Ba$_2$As$_6$O$_{11}$ (P1); r²SCAN; F$_{vib}$(50 K): 59 meV/atom; F$_{vib}$(100 K): 55 meV/atom; F$_{vib}$(200 K): 41 meV/atom; F$_{vib}$(298 K): 18 meV/atom; F$_{vib}$(600 K): -89 meV/atom; F$_{vib}$(1000 K): -287 meV/atom
Al$_2$GeBr$_8$ (C2/m); r2SCAN+rVV10; F$_{vib}$(50 K): 25 meV/atom; F$_{vib}$(100 K): 16 meV/atom; F$_{vib}$(200 K): -13 meV/atom; F$_{vib}$(298 K): -53 meV/atom; F$_{vib}$(600 K): -219 meV/atom; F$_{vib}$(1000 K): -499 meV/atom
MnSrSbO$_6$ (P312); r2SCAN+U; F$_{vib}$(50 K): 64 meV/atom; F$_{vib}$(100 K): 62 meV/atom; F$_{vib}$(200 K): 52 meV/atom; F$_{vib}$(298 K): 34 meV/atom; F$_{vib}$(600 K): -57 meV/atom; F$_{vib}$(1000 K): -234 meV/atom
CdAg$_2$SiS$_4$ (I$\bar{4}$2m); r²SCAN; F$_{vib}$(50 K): 37 meV/atom; F$_{vib}$(100 K): 31 meV/atom; F$_{vib}$(200 K): 9 meV/atom; F$_{vib}$(298 K): -22 meV/atom; F$_{vib}$(600 K): -160 meV/atom; F$_{vib}$(1000 K): -402 meV/atom